| crystal | symmetry | case | method | remark | lattice thermal conductivity reduction at room temperature [%] | defect-induced thermal resistivity at room temperature [m K/kW] |
|---|---|---|---|---|---|---|
| 4H-silicon carbide | - | Nb incorporated on the C sublattice, 4H polytype, quasi-cubic (k) C site, charge +1, Nb relaxed off the site, no free-carrier scattering, 1e20 defects/cm³, averaged over directions | HSE06 (partly with r2SCAN force constants) + T-matrix and Boltzmann transport | the same calculation in r2SCAN missed its lab check on dopants that give free carriers; the defect's scattering is probably a little low; from a small supercell, whose images affect the defect strongly | 70 | 5.0 |
| aluminum nitride | - | H interstitial, charge +1, no free-carrier scattering, 1e20 defects/cm³, averaged over directions | PBEsol (partly with r2SCAN force constants) + T-matrix and Boltzmann transport | the same calculation in r2SCAN missed its lab check on dopants that give free carriers; the defect's scattering is probably a little low; rough, as an atom is too loosely held to be harmonic | 64 | 5.7 |
| gallium(III) arsenide | - | O interstitial, neutral, 1e20 defects/cm³ | r2SCAN + T-matrix and Boltzmann transport | this method missed its lab check; rough, as an atom is too loosely held to be harmonic; its structure depends on the supercell's size | 30 | 9.9 |
| ZnInGaO4 | R3m | Fe on Zn's site, ordered model, charge +2, 4 unpaired electrons, no free-carrier scattering, 1e20 defects/cm³, averaged over directions | r2SCAN + T-matrix and Boltzmann transport | this method missed its lab check on dopants that give free carriers; the defect's scattering is probably a little low; leaves out scattering by the defect's spin or reorientation; the real, disordered material conducts heat much less well; probably a little high, from the phonon mesh | 16 | 7.5 |
| corundum (aluminum oxide) | - | Ir incorporated on the Al sublattice, neutral, 1e20 defects/cm³, averaged over directions | PBEsol (partly with r2SCAN force constants) + T-matrix and Boltzmann transport | the same calculation in r2SCAN missed its lab check | 34 | 14 |
| carbon | Fd$\bar{3}$m, #227 | Cl interstitial, charge -1, no free-carrier scattering, 1e20 defects/cm³ | HSE06 (partly with r2SCAN force constants) + T-matrix and Boltzmann transport | the same calculation in r2SCAN missed its lab check on dopants that give free carriers; from a small supercell, whose images affect the defect strongly | 74 | 1.1 |
| zinc-blende GeSi | F-43m | interstitial Na, ordered model, charge +1, no free-carrier scattering, 1e20 defects/cm³ | PBEsol (partly with r2SCAN force constants) + T-matrix and Boltzmann transport | the same calculation in r2SCAN missed its lab check on dopants that give free carriers; the real, disordered material conducts heat much less well | 32 | 4.3 |
| silicon | - | substitutional As dopant, charge +1, no free-carrier scattering, 1e20 defects/cm³ | r2SCAN + T-matrix and Boltzmann transport | this method missed its lab check on dopants that give free carriers | 39 | 3.8 |
| gallium(III) nitride | - | Y incorporated on the Ga sublattice, neutral, 1e20 defects/cm³, averaged over directions | r2SCAN + T-matrix and Boltzmann transport | this method missed its lab check | 48 | 3.9 |